Calculated properties

With LAK on r2SCAN geometries, we obtain for an In atom (bonded to 6 O; to 5 O without the defect; 3.96 Å from the defect) at an O vacancy holding one H (charge +1; as H on metal; the missing O was bonded to 2 In and 2 Zn; nearest metals Zn at 2.2 Å, Zn at 2.3 Å, In at 2.3 Å, In at 2.6 Å and In at 3.0 Å) in a-In-Zn-O (cation ratio In:Zn = 2:1) (remark: such values missed their lab check, which had only other elements; a learned potential made the glass) a ¹¹⁵In quadrupolar coupling constant C_Q of 206 MHz.
With rev-vdW-DF2, we obtain for the band of the Si-O stretch of O bonded to Ir and Si (mixed with the rock of CH2 bonded to two C; 2 modes per cell) at the reacting site after the step O-H* + Ir(EtCp)(cod) → O-Ir(cod)* + EtCpH (cod = 1,5-cyclooctadiene) on α-cristobalite SiO2(101) with 4.9 single silanols per nm² (1.6 nm² cell) (remark: the product may have lower forms) an average bond length for the stretching mode of 1.607 angstrom.
With HSE06 ΔSCF on r2SCAN geometries, we obtain for a Zn atom (neighbours O at 1.98, 1.99, 2.17 and 2.20 Å; H at 1.67 Å; nearest metal Zn at 2.92 Å; 1.67 Å from the defect) at interstitial H (charge -1; as H on metal; nearest metals Zn at 1.7 Å, Zn at 2.0 Å, In at 2.0 Å, In at 2.8 Å and Zn at 3.3 Å) in a-In-Zn-O (cation ratio In:Zn = 1:2) (remark: not checked against measurements; a learned potential made the glass; it may ionize in a larger cell; usually not the lowest form at this charge; without the cell's charged background, about 0.2 eV higher per unit of positive charge) a Zn 2p core-level binding energy shift relative to the Zn average in the defect-free film of -0.32 eV.
With r2SCAN+rVV10, we obtain for the etch reaction CaO(s) + 2 CH3OH(g) → Ca(OCH3)2(g) + H2O(g) of CaO(s) (Fm-3m) a net reaction energy per atom removed of 2.77 eV.
With DD-r2SCAN, we obtain for the Al_{Si}–Si_{N} pair in beta-Si3N4 (N site surrounded by 3 Si atoms averaging 1.73 Å away, m_tot(q = +3) = 1 μB, m_tot(q = +2) = 0 μB, q = +2 not in its ground-state configuration) (remark: one charge is never the lowest (negative U); such values missed their lab check) a relaxation energy in charge state +3, from the equilibrium geometry of charge state +2 of 1.20 eV, a Huang–Rhys factor in charge state +3, starting from the geometry of charge state +2 of 20, a ħω_eff, charge state q = +3, along the +3/+2 configuration coordinate of 53 meV, a relaxation energy in charge state +2, from the equilibrium geometry of charge state +3 of 1.32 eV, a Huang–Rhys factor in charge state +2, starting from the geometry of charge state +3 of 25 and a ħω_eff, charge state q = +2, along the +3/+2 configuration coordinate of 47 meV.
With HSE06 ΔSCF on r2SCAN+rVV10 geometries, we obtain for a surface As atom (bonded to 2 Ga and As; 1.0 Å above the adsorbate-free surface's top heavy atom) beside reacted N2O (split into N2 (with no bond to the surface) and O (on Ga)) on clean GaAs(110) (coverage = 0.74/nm2) (remark: its lab check passed, but had no case like this; other products may be lower) an As 3d5/2 chemical shift referenced to the substrate's own As 3d5/2 line of 0.02 eV.
Calculations on Cd on Si's site in NiSi2 (Fm-3m) with r2SCAN (remark: not checked against measurements) yield a defect formation energy of dissolved Cd, chemical potentials fixed by bulk Cd and bulk Si of 0.60 eV.
Calculations on a surface Al atom (bonded to 2 F and 3 O; 1.1 Å below the adsorbate-free surface's top heavy atom) beside reacted CH2 (turned into CH2F (with F from the slab, on Al)) on fluorinated (0001) surface of α-Al2O3 with a bridging F density of 15.3 nm⁻² (coverage = 0.73/nm2) with r2SCAN ΔSCF on r2SCAN+rVV10 geometries (remark: its lab check passed, but had no case like this; other products may be lower) yield an Al 2p3/2 chemical shift referenced to the substrate's own Al 2p3/2 line of 0.45 eV, an initial-state term of ΔEB(Al 2p3/2) relative to the substrate line of 0.36 eV and a final-state term of ΔEB(Al 2p3/2) relative to the substrate peak of 0.09 eV.
Calculations on a Ga atom (bonded to 4 O; 2.30 Å from the defect) at interstitial H (charge -1; as a hydroxyl; nearest metals Ga at 2.3 Å, In at 2.8 Å, In at 2.8 Å, In at 2.9 Å and Ga at 2.9 Å) in a-InGaZnO (In:Ga:Zn = 2:3:1) with r2SCAN (remark: such values missed their lab check; a learned potential made the glass; metals trap two of the electrons, and in HSE06 such forms are almost never as stable as charge +1; includes a lasting rearrangement of the glass) yield a quadrupole interaction constant C_Q of the ⁷¹Ga nucleus of -14.7 MHz and an asymmetry ηQ of the quadrupole coupling tensor of 0.82.
With r2SCAN+rVV10, we obtain for CoCp(CO)2 adsorbed on bare MgO(100) (coverage 0.71 per nm², intact) a shortest interfacial O-Mg bond, adsorbate O to substrate Mg of 2.46 angstrom.
Calculations on (CH3)3CNH2* → (CH3)3CNH* + H* on Mo(110) precovered with 2.7 CH2CHCH2/nm² (slab area 1.12 × 10⁻¹⁴ cm² per cell) with optB88-vdW//rev-vdW-DF2 (remark: the same calculation in rev-vdW-DF2 missed its lab check on clean surfaces' barriers; the barrier may be too high, as the path starts above the reactants' lowest state; any barrier to entering the layer is left out) yield an ETS − E(gas-phase reactant) of -0.16 eV.
Calculations on the metal with the most spin at an O vacancy holding one H (charge 0; with one electron trapped on metals) in a-InGaZnO (In:Ga:Zn = 1:4:1) with r2SCAN (remark: not checked against measurements; a learned potential made the glass; this method's Ga and In couplings were 30 to 70% too small in two measured radicals; the isotropic part lacks core polarization; such forms are almost never the stable ones; some sites may ionize in a larger cell; some sites have a separate and much higher structure than the next lower charge's) yield an average isotropic hyperfine coupling of gallium-69 over 17 sites where that is Ga of 2431 MHz, an A_iso(⁶⁹Ga), minimum over 17 sites where that is Ga of 1175 MHz, a most positive signed A_iso of ⁶⁹Ga among 17 sites where that is Ga of 4287 MHz, a 1σ scatter of the gallium-69 isotropic hyperfine interaction over 17 sites where that metal is Ga of 869 MHz, an isotropic ⁶⁹Ga hyperfine coupling (mean over the 10 sites where it's bonded to 3 O) of 2399 MHz and an isotropic ⁶⁹Ga hyperfine coupling (mean over the 3 sites where it's bonded to 3 O and 1 H) of 2285 MHz.
Calculations on the reaction Ti(CH3)Cl3* → Ti(CH2)Cl3* + H* on Al-terminated γ-TiAl(110) precovered with 8.8 Cl per nm² (slab area 1.37 × 10⁻¹⁴ cm² per cell) with r2SCAN+rVV10//rev-vdW-DF2 (remark: the same calculation in rev-vdW-DF2 missed its lab check on clean surfaces' barriers; the layer has a lower arrangement that the search missed; the surface itself rearranges; counts from the reactant's rearranged layer; the search may have missed a lower arrangement of the layer; may include a further rebuilding of the surface; the layer is metastable; the slab's lower magnetic state isn't used; it binds differently on the clean surface) yield a change in apparent activation energy relative to the clean surface, both measured from the gas phase of 1.88 eV.
Calculations on an O atom (bonded to 3 In and 2 Zn at 2.06 to 2.31 Å) in a-In-Zn-O (cation ratio In:Zn = 1:1) (quenched structure 6, no defects) with r2SCAN with semicore states (remark: such values missed their lab check; a learned potential made the glass) yield a ¹⁷O quadrupole coupling constant (C_Q) of -0.57 MHz.
With HSE06 on r2SCAN geometries, we obtain for InGaZnO4:V (R3m, 11.1% substitution on the In site, [V] = 1.4×10²¹ cm⁻³) (gallium and zinc occupying different crystal layers, neutral dopant superlattice, r2SCAN cell parameters of the undoped host, site symmetry m (Cs), SOC excluded) (remark: not checked against measurements; another form is close in energy, and other methods may prefer it; the relaxation didn't fully converge) an impurity scattering potential for electrons (rms matrix element times cell volume) at q = 0.73 Å⁻¹ and 1.51 eV from the conduction band edge of 57 eV Å³.
Calculations on B in place of one Ni atom 4.3 Å below the Al-terminated NiAl(100) surface with rev-vdW-DF2 yield a signed vertical distance of B above the clean slab's top atoms of -4.46 angstrom, a Δr(B) relative to the lattice site of 0.16 angstrom, a r(B–nearest Al) of 2.39 angstrom, a r(B–nearest Ni) of 2.64 angstrom, a Bader effective charge of B of -1.85 e and a maximum atomic displacement d_max in the host of 0.19 angstrom.
Calculations on gaseous TaF3(NiPr2) (name: (diisopropylamido)trifluorotantalum) with ωB97M-V//ωB97X-D3(BJ) (remark: not checked against measurements) yield an adiabatic ionization potential with rearrangement of the cation of 6.12 eV.
With r2SCAN, we obtain for Be on Si's site next to interstitial H in 4H-SiC (P63mc) (4H polytype, charge -1, on the Si site with 4 C at 1.89 to 1.90 Å, atom: Be with 1 H at 1.57 Å and 3 C at 1.79 to 1.80 Å, part of the defect) a ground-state q_Bader(Be) of 1.62 e.
With binary-encounter-Bethe (BEB) theory on Hartree-Fock orbitals with an ωB97M-V threshold, we obtain for gaseous GaCl2(hmds) (name: (bis(trimethylsilyl)amido)dichlorogallium) (remark: not checked against measurements) an electron energy at the ionization cross section maximum of 74 eV.
Calculations on the reaction InCH3(g) + NH2* → NH(InH(CH3))* (insertion in a surface bond) at a surface In atom on otherwise H-terminated InN(0001) (θ_H = 0.75 ML, neighbouring In site occupied by H, cell area 1.30 nm²) with transition-state theory on rev-vdW-DF2//r2SCAN+rVV10 (remark: not checked against measurements; a higher saddle may lie on the way; the path was followed in a higher electronic state; the surface rearranged as it relaxed) yield a log k (base 10, s⁻¹) referenced to the adsorbed state, T = 400 °C of -2.0, a log k (base 10, s⁻¹) referenced to the adsorbed state, T = 550 °C of 0.8 and a log k (base 10, s⁻¹) referenced to the adsorbed state, T = 700 °C of 2.6.
Calculations on cubic Ru (Fm-3m, no. 225) (under uniaxial strain perpendicular to (110), in-plane lattice parameters fixed) with RPBE (remark: past the first instability in r2SCAN) yield a true stress at 6% tensile strain of 25.7 GPa, a true stress at 9% tensile strain of 33.9 GPa, a true stress at 12% tensile strain of 39.7 GPa, a true stress at 15% tensile strain of 43.5 GPa, a true stress at 18% tensile strain of 45.7 GPa and a true stress at 21% tensile strain of 46.6 GPa.
Calculations on a Ti atom (in C11H18OTi; bonded to O and 5 C, and to 2 O of the surface) of the adsorbed product of the step O-H* + O-Ti(C5Me5)(OMe)2* → (O)2Ti(C5Me5)(OMe)* + MeOH (earlier: Ti(C5Me5)(OMe)3 binds at O-H and loses OMe as MeOH) on hydroxylated (001) face of anatase-phase TiO2 bearing 4.7 terminal OH groups per square nanometer (coverage = 0.78/nm2) with PBEsol ΔSCF on r2SCAN+rVV10 geometries (remark: its lab check passed, but had no case like this; the real surface's full reconstruction is left out; the product may have lower forms; less sure for a transition metal in a compound) yield a Ti 2p3/2 chemical shift referenced to the substrate's own Ti 2p3/2 line of -1.07 eV.
With r2SCAN, we obtain for substitutional W on the Si sublattice paired with a single Si vacancy in tetragonal WSi2 (I4/mmm, no. 139) (remark: this method missed its lab check on diffusion in compounds; uses lower magnetic states in which it wasn't relaxed; may not be converged with the cell's size) an E_f,eff (300 °C, stoichiometric composition) of 5.41 eV.
Calculations on a C atom (bonded to 3 H and C; one of 2 alike) of intact adsorbed acetylacetone (enol) on bare Ge(100), with buckled dimers (p(2×2)) (coverage 0.78 per nm²) with HSE06 ΔSCF on r2SCAN+rVV10 geometries (remark: not checked against measurements) yield a core-level C 1s binding-energy shift relative to C bonded to 3 H and C in gaseous Hacac, a mean over 2 such atoms of -1.63 eV.